Simulation summary

When AlZr2Ti2TaN6 (C2/m) is calculated with r2SCAN, the shear modulus is 156 GPa and the E is 394 GPa.